Calculated properties

Q: What does GGA-PBE give for CsY2CAs (P4mm, No. 99)?
A: The lowest ω_opt(Γ) (< 0 if imaginary) is 40.98 cm^-1.

Task: estimate the MACE-MPA-0 (machine-learned potential) result for Mn6PbGeC2 (P4/mmm, No. 123).
Answer: lowest ω_opt(Γ) (< 0 if imaginary) 77.16 cm^-1

Task: estimate the Tersoff (force field) result for GeSi5 (I-4m2, No. 119) (ε_biax = -1% in the (110) plane).
Answer: lowest ω_opt(Γ) (< 0 if imaginary) 165.9 cm^-1

Task: estimate the MACE-MPA-0+D3(BJ) (machine-learned potential) result for LuGa2AlO6 (R3, No. 146).
Answer: lowest ω_opt(Γ) (< 0 if imaginary) 143.0 cm^-1

Task: estimate the SevenNet-l3i5 (machine-learned potential) result for In3P2Sb (I-4m2, No. 119) (4.5 GPa).
Answer: lowest ω_opt(Γ) (< 0 if imaginary) 45.32 cm^-1

Task: estimate the AM05 result for auricupride (AuCu3) (+2% uniaxial deformation along [001]).
Answer: lowest ω_opt(Γ) (< 0 if imaginary) 112.1 cm^-1

Task: estimate the GGA-PBE result for fluorite-type Al2Cu (ε_biax = +3% in the (001) plane).
Answer: lowest ω_opt(Γ) (< 0 if imaginary) 239.2 cm^-1

Task: estimate the r2SCAN+D3(BJ)-ATM result for tetragonal perovskite potassium niobate (-2.25% uniaxial deformation along [110]).
Answer: lowest ω_opt(Γ) (< 0 if imaginary) -26.08 cm^-1, direction-averaged optical dielectric constant 5.015 and mean long-wavelength refractive index 2.239
As measured, unstrained KNbO3 (Amm2) has an electronic permittivity of 4.69 and a refractive index of 2.3.

Task: estimate the GGA-PBE result for a 2D sheet of NbMoTe4.
Answer: lowest ω_opt(Γ) (< 0 if imaginary) 69.79 cm^-1

Q: What does GGA-PBEsol give for beta-molybdenum digermanide (ε_biax = +1% in the (001) plane)?
A: The lowest ω_opt(Γ) (< 0 if imaginary) is 185.3 cm^-1.

Q: What does GGA-PBE give for WC-type niobium nitride (P-6m2, No. 187) (-2.4% (10-10) biaxial strain, out-of-plane dimension fixed)?
A: The lowest ω_opt(Γ) (< 0 if imaginary) is 549.8 cm^-1.

Task: estimate the MACE-MPA-0 (machine-learned potential) result for Ag4In7Sn (P-43m, No. 215).
Answer: lowest ω_opt(Γ) (< 0 if imaginary) 48.95 cm^-1

Q: What does SevenNet-0 (machine-learned potential) give for Ag6InSn (P4/mmm, No. 123)?
A: The lowest ω_opt(Γ) (< 0 if imaginary) is 46.59 cm^-1.

Task: estimate the GGA-PBEsol result for bismuth arsenate (BiAsO4) (I-4, No. 82) (1 GPa).
Answer: lowest ω_opt(Γ) (< 0 if imaginary) 51.33 cm^-1

Q: What does GGA-PBEsol give for hexagonal niobium diboride (uniaxial ε_[0001] = +2%, ε⊥ = 0)?
A: The lowest ω_opt(Γ) (< 0 if imaginary) is 414.9 cm^-1.

Q: What does MACE-MPA-0 (machine-learned potential) give for ScInO3 (R3c, No. 161) (ε_biax = +0.5% in the (10-10) plane)?
A: The lowest ω_opt(Γ) (< 0 if imaginary) is 133.3 cm^-1.

Task: estimate the GGA-PBEsol result for CuPt-ordered In0.5Ga0.5P.
Answer: lowest ω_opt(Γ) (< 0 if imaginary) 62.13 cm^-1

Q: What does SevenNet-l3i5 (machine-learned potential) give for S2SiO6 (P21/c, No. 14)?
A: The lowest ω_opt(Γ) (< 0 if imaginary) is 81.14 cm^-1.

Q: What does GGA-PBEsol give for fluorite-type niobium dihydride (Fm-3m, No. 225)?
A: The lowest ω_opt(Γ) (< 0 if imaginary) is 1127 cm^-1.

Q: What does GGA-PBEsol give for MgZnSeTe (Pmm2, No. 25) (ε_biax = +0.5% in the (001) plane)?
A: The lowest ω_opt(Γ) (< 0 if imaginary) is 54.89 cm^-1.

Task: estimate the MACE-MPA-0 (machine-learned potential) result for TaV3C4 (Pm-3m, No. 221).
Answer: lowest ω_opt(Γ) (< 0 if imaginary) 146.1 cm^-1

Q: What does GGA-PBEsol give for LiBi (P4/mmm) (+2.4% uniaxial strain along [100], other dimensions held)?
A: The lowest ω_opt(Γ) (< 0 if imaginary) is 183.6 cm^-1.

Task: estimate the PET-OMat-S+D3(BJ) (machine-learned potential) result for sulfur (S) (P3121, No. 152) (+2.4% (11-20) biaxial strain, out-of-plane dimension fixed).
Answer: lowest ω_opt(Γ) (< 0 if imaginary) 119.5 cm^-1

Q: What does Stillinger-Weber (force field) give for Cd4SSeTe2 (R3m, No. 160)?
A: The lowest ω_opt(Γ) (< 0 if imaginary) is 41.75 cm^-1.

Task: estimate the GGA-PBE result for TiNiSi (F-43m) (+1.6% uniaxial strain along [111]).
Answer: lowest ω_opt(Γ) (< 0 if imaginary) 282.3 cm^-1

Task: estimate the PET-OMat-S (machine-learned potential) result for Ru2MnPt3Ni2 (Cmmm, No. 65).
Answer: lowest ω_opt(Γ) (< 0 if imaginary) 73.50 cm^-1

Q: What does PET-OMat-S (machine-learned potential) give for Cd3MgCo2O6 (P31m, No. 157) (remark: not the ground state)?
A: The lowest ω_opt(Γ) (< 0 if imaginary) is 75.33 cm^-1.

Task: estimate the PET-OMat-S (machine-learned potential) result for Cu3PBi (Pmm2, No. 25).
Answer: lowest ω_opt(Γ) (< 0 if imaginary) 54.45 cm^-1

Q: What does GGA-PBEsol give for ordered Ga0.5Al0.5P (R3m, No. 160) (shear strain of +2.4% between the [0001] and [1-100] directions)?
A: The lowest ω_opt(Γ) (< 0 if imaginary) is 77.58 cm^-1.

Q: What does GGA-PBEsol give for scandium tantalate (ScTaO4) (P-4m2, No. 115)?
A: The lowest ω_opt(Γ) (< 0 if imaginary) is -125.0 cm^-1, the direction-averaged optical dielectric constant is 6.126, the mean long-wavelength refractive index is 2.475 and the optical anisotropy Δn (ne − no) is -0.283.

Task: estimate the GGA-PBEsol result for ordered In0.5Al0.5P (P-4m2, No. 115) (ε_biax = +2% in the (001) plane).
Answer: lowest ω_opt(Γ) (< 0 if imaginary) 60.98 cm^-1

Q: What does GGA-PBEsol give for Sc2InAl2N5 (R-3m, No. 166)?
A: The lowest ω_opt(Γ) (< 0 if imaginary) is 111.5 cm^-1.